At the DFT-r2SCAN level, SrRu2Si2 (space group No. 139) shows a formation energy of -0.74 eV/atom.
According to DFT-r2SCAN, Fe4AlB4 (space group Immm) (element: Al) has a surface energy of the lowest termination of the easiest face of 2.18 J/m², a work function of the lowest termination of the easiest face of 4.90 eV and a share of Al in the easiest face as seen from above of 14 %.
At the DFT-r2SCAN level, ThHfTa2N6 (space group No. 26) shows a density of 11.56 g/cm³ and a cohesive energy of 7.26 eV/atom.
According to DFT-r2SCAN, the (100) zircon-type gadolinium orthovanadate surface has a surface energy of 0.62 J/m2.